- amorphous HfO2 bearing 6.7 OH per nm², with adsorbed H2O2, adsorbed without dissociation, 0.84/nm²: r²SCAN+rVV10 (remark: one small patch, and a learned potential made the glass) distortion energy of the surface on adsorption 0.45 eV, E_def(adsorbate) 0.09 eV, interaction energy (E_int) of the distorted fragments, adsorbate and surface -1.88 eV, nonlocal dispersion contribution to the adsorption energy -0.25 eV, change in zero-point energy upon adsorption 0.08 eV, highest adsorbate harmonic frequency 3191 1/cm
- SiH3(NMe2) adsorbed on β-Si3N4(0001) with 6.0 NH2 and 6.0 NH per nm², adsorbed without dissociation, 0.67/nm²: r²SCAN+rVV10 distortion energy of the surface on adsorption 0.01 eV, E_def(adsorbate) 0.00 eV, interaction energy (E_int) of the distorted fragments, adsorbate and surface -0.41 eV, nonlocal dispersion contribution to the adsorption energy -0.23 eV
- Zr(NEtMe)4 adsorbed on Si0.5Ge0.5(100)-(2×1), with one Cl on each dimer atom, adsorbed without dissociation, 0.41/nm²: r²SCAN+rVV10 (remark: the gap nearly closes, so it's sensitive to the cell and method; one random arrangement of the alloy) distortion energy of the surface on adsorption 0.01 eV, E_def(adsorbate) 0.07 eV, interaction energy (E_int) of the distorted fragments, adsorbate and surface -0.77 eV, nonlocal dispersion contribution to the adsorption energy -0.53 eV
- pyridine adsorbed on bare Cu(100), coverage 0.99 per nm², intact: r²SCAN+rVV10 distortion energy of the surface on adsorption 0.17 eV, E_def(adsorbate) 0.33 eV, interaction energy (E_int) of the distorted fragments, adsorbate and surface -1.71 eV, nonlocal dispersion contribution to the adsorption energy -0.56 eV
- 2,2,6,6-tetramethyl-3,5-heptanedione (enol) adsorbed on dried amorphous SiO2, with strained, exposed Si and 1.4 free OH per nm², adsorbed without dissociation, 0.34/nm²: r²SCAN+rVV10 (remark: one small patch, and a learned potential made the glass; the surface is metastable, as it has a lower form) distortion energy of the surface on adsorption 1.45 eV, E_def(adsorbate) 0.96 eV, interaction energy (E_int) of the distorted fragments, adsorbate and surface -4.35 eV, nonlocal dispersion contribution to the adsorption energy -0.71 eV
- adsorbed N2 on clean Cu2O(111), adsorbed without dissociation, 0.81/nm²: r²SCAN+rVV10 (remark: distant slab atoms move, so it may depend on the cell's size; the surface is metastable, as it has a lower form) distortion energy of the surface on adsorption 0.30 eV, E_def(adsorbate) 0.01 eV, interaction energy (E_int) of the distorted fragments, adsorbate and surface -1.05 eV, nonlocal dispersion contribution to the adsorption energy -0.11 eV, change in zero-point energy upon adsorption 0.05 eV, highest adsorbate harmonic frequency 2315 1/cm
- ZrCl4 on fluorinated TiO2(101) (anatase) carrying 5.2 terminal F and 5.2 bridging F per square nanometre, adsorbed without dissociation, 0.86/nm²: r²SCAN+rVV10 distortion energy of the surface on adsorption 0.11 eV, E_def(adsorbate) 0.18 eV, interaction energy (E_int) of the distorted fragments, adsorbate and surface -0.85 eV, nonlocal dispersion contribution to the adsorption energy -0.35 eV, change in zero-point energy upon adsorption 0.02 eV, highest adsorbate harmonic frequency 409 1/cm
- CF3 adsorbed on Ru(0001), with a full layer of H in fcc hollows, coverage 0.99 per nm², intact: r²SCAN+rVV10 (remark: at best metastable, as a reacted form is lower in r2SCAN+rVV10) distortion energy of the surface on adsorption 0.50 eV, E_def(adsorbate) 0.26 eV, interaction energy (E_int) of the distorted fragments, adsorbate and surface -2.20 eV, nonlocal dispersion contribution to the adsorption energy -0.26 eV, change in zero-point energy upon adsorption 0.03 eV, highest adsorbate harmonic frequency 1047 1/cm
- hexafluorobutadiene adsorbed on hydroxylated monoclinic ZrO2(-111), with 4.5 bridging OH per nm², adsorbed without dissociation, 0.75/nm²: r²SCAN+rVV10 distortion energy of the surface on adsorption 1.85 eV, E_def(adsorbate) 3.37 eV, interaction energy (E_int) of the distorted fragments, adsorbate and surface -6.59 eV, nonlocal dispersion contribution to the adsorption energy -0.51 eV
- SiH3(NEt2) adsorbed on bare TiN(100), adsorbed without dissociation, 0.86/nm²: r²SCAN+rVV10 distortion energy of the surface on adsorption 0.41 eV, E_def(adsorbate) 2.48 eV, interaction energy (E_int) of the distorted fragments, adsorbate and surface -4.79 eV, nonlocal dispersion contribution to the adsorption energy -0.63 eV
- MoCl5 adsorbed on hydroxylated rutile SnO2(110), with 4.7 terminal OH and 4.7 bridging OH per nm², coverage 0.78 per nm², intact: r²SCAN+rVV10 distortion energy of the surface on adsorption 0.91 eV, E_def(adsorbate) 0.69 eV, interaction energy (E_int) of the distorted fragments, adsorbate and surface -2.87 eV, nonlocal dispersion contribution to the adsorption energy -0.53 eV, change in zero-point energy upon adsorption 0.02 eV, highest adsorbate harmonic frequency 400 1/cm
- iPrOH adsorbed on bare InP(110), adsorbed without dissociation, 0.68/nm²: r²SCAN+rVV10 distortion energy of the surface on adsorption 0.10 eV, E_def(adsorbate) 0.03 eV, interaction energy (E_int) of the distorted fragments, adsorbate and surface -1.28 eV, nonlocal dispersion contribution to the adsorption energy -0.26 eV
- aminosilane (CH3)3Si-N(CH3)2 on an otherwise adsorbate-free Ir(111) facet, adsorbed without dissociation, 0.98/nm²: r²SCAN+rVV10 distortion energy of the surface on adsorption 0.20 eV, E_def(adsorbate) 0.41 eV, interaction energy (E_int) of the distorted fragments, adsorbate and surface -2.02 eV, nonlocal dispersion contribution to the adsorption energy -0.80 eV
- ZrCp(NMe2)3 adsorbed on Si(111), with one H on each top Si atom, adsorbed without dissociation, 0.87/nm²: r²SCAN+rVV10 distortion energy of the surface on adsorption 0.02 eV, E_def(adsorbate) 0.07 eV, interaction energy (E_int) of the distorted fragments, adsorbate and surface -0.64 eV, nonlocal dispersion contribution to the adsorption energy -0.54 eV
- ZnEt2 adsorbed on bare C54-TiSi2(001), adsorbed without dissociation, 0.64/nm²: r²SCAN+rVV10 (remark: the thin slab distorts; the surface is metastable, as it has a lower form) distortion energy of the surface on adsorption 0.36 eV, E_def(adsorbate) 0.82 eV, interaction energy (E_int) of the distorted fragments, adsorbate and surface -3.50 eV, nonlocal dispersion contribution to the adsorption energy -0.49 eV
- SiHCl3/amorphous InGaZnO4 adsorption system with a bare substrate, adsorbed without dissociation, 0.86/nm²: r²SCAN+rVV10 (remark: partly dissociated, with a bond stretched by over 18%; one small patch, and a learned potential made the glass; at best metastable, as a reacted form is lower in r2SCAN+rVV10) distortion energy of the surface on adsorption 1.81 eV, E_def(adsorbate) 2.95 eV, interaction energy (E_int) of the distorted fragments, adsorbate and surface -6.18 eV, nonlocal dispersion contribution to the adsorption energy -0.47 eV, change in zero-point energy upon adsorption 0.02 eV, highest adsorbate harmonic frequency 1637 1/cm
- ZnEt2 adsorbed on fluorinated β-Ga2O3(010), with 2.9 terminal F and 8.7 bridging F per nm², coverage 0.73 per nm², intact: r²SCAN+rVV10 (remark: the surface is metastable, as it has a lower form; at best metastable, as a reacted form is lower in r2SCAN+rVV10; a bond of the surface opens) distortion energy of the surface on adsorption 1.50 eV, E_def(adsorbate) 1.51 eV, interaction energy (E_int) of the distorted fragments, adsorbate and surface -4.62 eV, nonlocal dispersion contribution to the adsorption energy -0.54 eV
- TiCl4 adsorbate on a hydroxylated α-Al2O3(0001) surface with a bridging OH coverage of 15.3 per nm², adsorbed without dissociation, 0.73/nm²: r²SCAN+rVV10 distortion energy of the surface on adsorption 1.52 eV, E_def(adsorbate) 3.76 eV, interaction energy (E_int) of the distorted fragments, adsorbate and surface -6.58 eV, nonlocal dispersion contribution to the adsorption energy -0.57 eV, change in zero-point energy upon adsorption 0.02 eV, highest adsorbate harmonic frequency 375 1/cm
- phenol adsorbed on bare NiSi(010), in the setting Pnma, whose b is the shortest axis, adsorbed without dissociation, 0.89/nm²: r²SCAN+rVV10 (remark: the thin slab distorts; the surface is metastable, as it has a lower form) distortion energy of the surface on adsorption 0.44 eV, E_def(adsorbate) 2.76 eV, interaction energy (E_int) of the distorted fragments, adsorbate and surface -4.97 eV, nonlocal dispersion contribution to the adsorption energy -0.62 eV
- Me3SiCl/Ni(111) (clean surface), adsorbed without dissociation, 1.20/nm²: r²SCAN+rVV10 distortion energy of the surface on adsorption 0.05 eV, E_def(adsorbate) 0.04 eV, interaction energy (E_int) of the distorted fragments, adsorbate and surface -0.78 eV, nonlocal dispersion contribution to the adsorption energy -0.44 eV
- SiH(NMe2)3 adsorbed on bare Pt(111), coverage 0.94 per nm², intact: r²SCAN+rVV10 (remark: at best metastable, as a reacted form is lower in r2SCAN+rVV10) distortion energy of the surface on adsorption 0.05 eV, E_def(adsorbate) 0.50 eV, interaction energy (E_int) of the distorted fragments, adsorbate and surface -2.60 eV, nonlocal dispersion contribution to the adsorption energy -0.87 eV
- Mo(CO)6 on an unpassivated Ge(100) wafer surface, p(2×2) with buckled dimers, adsorbed without dissociation, 0.78/nm²: r²SCAN+rVV10 (remark: at best metastable, as a reacted form is lower in r2SCAN+rVV10) distortion energy of the surface on adsorption 0.01 eV, E_def(adsorbate) 0.01 eV, interaction energy (E_int) of the distorted fragments, adsorbate and surface -0.52 eV, nonlocal dispersion contribution to the adsorption energy -0.39 eV
- atomic H adsorbed on Co(0001), with a full layer of H in fcc hollows, coverage of 1.19 × 10¹⁴ cm⁻²: r²SCAN+rVV10 distortion energy of the surface on adsorption 0.68 eV, interaction energy (E_int) of the distorted fragments, adsorbate and surface -2.64 eV, nonlocal dispersion contribution to the adsorption energy -0.05 eV, change in zero-point energy upon adsorption 0.19 eV, highest adsorbate harmonic frequency 1206 1/cm
- imidazole adsorbed on bare θ-TaN(0001), ending in Ta, adsorbed without dissociation, 1.12/nm²: r²SCAN+rVV10 (remark: the surface is metastable, as it has a lower form) distortion energy of the surface on adsorption 0.16 eV, E_def(adsorbate) 3.79 eV, interaction energy (E_int) of the distorted fragments, adsorbate and surface -7.79 eV, nonlocal dispersion contribution to the adsorption energy -0.56 eV